DFT results

A sheet of In2S3 (Cmc21) (2 layers) was studied in r²SCAN+D3(BJ)-ATM, where its E_vac − E_CBM equals 4.88 eV. Within vdW-DF3-opt2, a (010) thin film of Be1 S2 Zn1 (parent-cubic {110} orientation, thickness of about 7 Å, with replacement of the outermost sulfur by selenium) is found to have an E_vac − E_CBM of 3.39 eV. Hg2 Se1 Te1(110) surface (Pmn2_1) (4.0 Å thick film) was studied in DFT-HSE06, where its E_vac − E_CBM equals 3.38 eV. Within DFT (LDA), a sheet of ZrTiI4 (Cm) (3 layers) (remark: doubtful) is found to have an E_vac − E_CBM of 4.09 eV.